Computed values

bare Ru(0001) slab, reaction Al(iBu)3 → Al(iBu)2* + iBu* (Al(iBu)3 = triisobutylaluminium) at a full inhibitor layer of (dimethylamino)trimethylsilane (bound by SiMe3(NMe2) → SiC5H14N* + ½ H2; 1.9 per nm²), less one molecule per cell,, 1.57 nm² cell, gas at 10 Pa by transition-state theory on optB88-vdW//r²SCAN+rVV10 (remark: not checked against measurements; from a constrained structure, not a true saddle; with estimated vibrations) => log10 of the reverse rate constant in s⁻¹ (250 °C) 10.9, log10 of the reaction probability per collision (250 °C) 0.0
a-Al2O3 with 7.2 F/nm², reaction [C6H6N]H* + Hf(NMe2)4 → [C6H6N]Hf(NMe2)3* + HNMe2 (Hf(NMe2)4 = tetrakis(dimethylamido)hafnium) at a full inhibitor layer of aniline (bound by aniline → aniline*; 0.9 per nm²), 1.11 nm² cell by rev-vdW-DF2//r²SCAN+rVV10 (remark: not checked against measurements; one patch of a glass that a learned potential made; the slab has a lower form) => reaction energy (from the separated reactants to the adsorbed products) -1.30 eV, reaction energy (from the separated reactants to the separated products) -0.48 eV
bare Cu(111) slab, reaction HfCl4 → HfCl3* + Cl* at a full inhibitor layer of ethanol (bound by EtOH → C2H5O* + ½ H2; 4.7 per nm²), 1.48 nm² cell, gas at 10 Pa by transition-state theory on r²SCAN+rVV10 (remark: not checked against measurements; an inhibitor lifts off the surface, over an unknown barrier; from a constrained structure, not a true saddle; includes a rearrangement of the surface; the inhibitors move aside, over an unknown barrier; the top may be a constrained point on the way into the layer; with estimated vibrations) => Arrhenius activation energy of the reaction from the adsorbed state (250 °C) 0.28 eV, log10 of the prefactor of the reaction from the adsorbed state in s⁻¹ (250 °C) 13.1, log10 of the rate constant of the reaction from the adsorbed state in s⁻¹ (250 °C) 10.4, log10 of the reverse rate constant in s⁻¹ (250 °C) -11.6, log10 of the reaction probability per collision (250 °C) -3.6
amorphous HfO2 surface bearing 6.7 OH groups per nm², reaction O-H* + Hf(NMe2)4 → O-Hf(NMe2)3* + HNMe2 (Hf(NMe2)4 = tetrakis(dimethylamido)hafnium) at a full inhibitor layer of imidazole (bound by imidazole + OH* → C3H3N2* + H2O; 3.3 per nm²), 1.19 nm² cell by HSE06-D3(BJ)//r²SCAN+rVV10 (remark: not checked against measurements; one patch of a glass that a learned potential made) => transition-state energy (relative to the separated reactants) -1.33 eV, shift of the transition-state energy by the inhibitor (inhibited less uninhibited surface, each at its best site) 0.72 eV, reaction energy (from the separated reactants to the adsorbed products) -1.91 eV, reaction energy (from the separated reactants to the separated products) -2.26 eV
dehydrated surface of amorphous SiO2 bearing strained, exposed Si centers and 1.4 free OH groups per square nanometer, reaction Mo(PhEt)2 → Mo(PhEt)* + PhEt (with further changes of bonds; Mo(PhEt)2 = bis(ethylbenzene)molybdenum), 1.45 nm² cell by r²SCAN+rVV10 (remark: not checked against measurements; one patch of a glass that a learned potential made; the slab has a lower form) => reaction energy (from the separated reactants to the separated products, with the surface annealed) -0.18 eV
bare Co(0001), reaction Mo(PhEt)2 → C16H19Mo* + H* (by C-H scission; Mo(PhEt)2 = bis(ethylbenzene)molybdenum), 1.47 nm² cell, gas at 10 Pa by transition-state theory on rev-vdW-DF2//r²SCAN+rVV10 (remark: this method missed its lab check on sticking probabilities; a higher saddle may lie on the way; a lower path may exist; the adsorbed molecule has a nearly broken bond; with estimated vibrations) => Arrhenius activation energy of the reaction from the adsorbed state (250 °C) 0.33 eV, log10 of the rate constant of the reaction from the adsorbed state in s⁻¹ (250 °C) 9.0
amorphous Ta2O5 surface bearing 4.7 OH groups per nm², tricarbonyl(trimethylenemethane)ruthenium adsorbed on a full inhibitor layer of butylphosphonic acid (bound by BuPO3H2 + OH* → PC4H10O3* + H2O; 4.7 per nm²), less one molecule per cell,, 1.27 nm² cell by transition-state theory on HSE06-D3(BJ)//r²SCAN+rVV10 (remark: not checked against measurements; one patch of a glass that a learned potential made; the reference layer relaxed to a lower form; the slab has a lower form; with estimated vibrations) => Arrhenius activation energy of molecular desorption (250 °C) 0.54 eV, log10 of the rate constant of molecular desorption in s⁻¹ (150 °C) 11.1, log10 of the rate constant of molecular desorption in s⁻¹ (250 °C) 12.3
bare TiN(100), reaction [C4H9S]* + Ru(cymene)(chd) → [C4H9S]Ru(cymene)* + chd (Ru(cymene)(chd) = (1,3-cyclohexadiene)(p-cymene)ruthenium) at a full inhibitor layer of butanethiol (bound by BuSH → C4H9S* + ½ H2; 5.6 per nm²), less one molecule per cell,, 1.78 nm² cell by r²SCAN+rVV10 (remark: not checked against measurements; from a constrained structure, not a true saddle; its electronic state is in doubt; the reference layer relaxed to a lower form) => transition-state energy (relative to the separated reactants) 3.53 eV, activation barrier (from the adsorbed state) 4.21 eV
bare W(110) slab, reaction C3H7O* + H2O → iPrOH + OH* at a full inhibitor layer of isopropanol (bound by iPrOH → C3H7O* + ½ H2; 4.0 per nm²), 1.48 nm² cell by rev-vdW-DF2//r²SCAN+rVV10 (remark: r2SCAN+rVV10 missed its lab check on layers' densities and losses; includes a rearrangement of the surface; the top comes before the co-reactant splits) => activation barrier (from the adsorbed state) 0.22 eV
clean RuO2(110) surface, reaction HfCl4 → HfCl3* + Cl* at a full inhibitor layer of aniline (bound by aniline → C6H6N* + H*; 1.7 per nm²), 1.18 nm² cell by r²SCAN+rVV10 (remark: an unconfirmed saddle; r2SCAN+rVV10's magnetism here may be an artefact; the inhibitors move aside, over an unknown barrier) => Bader charge of the reacting Ru atom at the transition state 1.75 e, Bader charge of the reacting Hf atom at the transition state 2.54 e, Bader charge of the reacting Cl atom at the transition state -0.62 e
θ-TaN(0001) bearing a full NH overlayer in the N sites of the following layer, reaction Mo(CO)6 → Mo(CO)5* + CO, 0.89 nm² cell, gas at 10 Pa by transition-state theory on optB88-vdW//r²SCAN+rVV10 (remark: r2SCAN+rVV10 missed its lab check on sticking probabilities; a product has no bond to the surface, and might desorb; a structure isn't fully relaxed; its electronic state is in doubt) => log10 of the reverse rate constant in s⁻¹ (250 °C) 8.1
(2×1)-reconstructed Si0.5Ge0.5(100) with each dimer atom capped by one H, reaction Ge-H* + RuO4 → Ge-(RuO4·H)*, 1.22 nm² cell by r²SCAN+rVV10 (remark: this method missed its lab check on barriers; one random arrangement of the alloy) => transition-state energy (relative to the separated reactants) -0.34 eV
β-Si3N4(0001) with 6.0 OH and 6.0 NH per nm², carrying the product of O-H* + Ru(EtCp)(dmpd) → O-Ru(EtCp)* + Hdmpd, reaction Ru(EtCp)* + H2 → RuH(EtCp)* + H* (with that H on an atom that held the fragment), 1.50 nm² cell by r²SCAN+rVV10 (remark: the reference surface relaxed to a lower form; the slab has a lower form) => length of the new H-O bond in the product 0.97 Å, length of the new Ru-H bond in the product 1.67 Å
bare Mo(110) slab, reaction [C8H17O3P]H* + MoCl5 → [C8H17O3P]MoCl4* + HCl at a full inhibitor layer of octylphosphonic acid (bound by OctPO3H2 → PC8H18O3* + ½ H2; 5.9 per nm²), 1.54 nm² cell, gas at 10 Pa by transition-state theory on optB88-vdW//r²SCAN+rVV10 (remark: not checked against measurements; from a constrained structure, not a true saddle; the adsorbed precursor is ionized, so this holds only at about one per cell; with estimated vibrations) => Arrhenius activation energy of the reaction from the adsorbed state (400 °C) 8.27 eV, log10 of the rate constant of the reaction from the adsorbed state in s⁻¹ (400 °C) -49.9
hydroxylated monoclinic ZrO2(-111), with 4.5 bridging OH per nm², carrying the product of Mo(PhEt)2 → Mo(PhEt)* + PhEt, reaction Mo(PhEt)* + H2 → Mo(H2)* + PhEt (with the co-reactant's H-H bond parted), 1.33 nm² cell by ωB97M-V//r²SCAN+rVV10 (remark: not checked against measurements; a lower path may exist; a spin crossing wasn't calculated; the precursor's own reaction is doubtful; the products lie above the transition state; the saddle covers only an earlier part of the step) => transition-state energy (relative to the separated reactants) 0.09 eV